formula	case	method	remark	C_Q(⁷¹Ga) [MHz]	quadrupolar asymmetry
melt-quenched amorphous InGaZnO4 (quench rate 270 K/ps)	Ga atom (bonded to 5 O at 1.92 to 2.04 Å), no defects, quench #7	r²SCAN	such values missed their lab check; a learned potential made the glass	16.1	0.88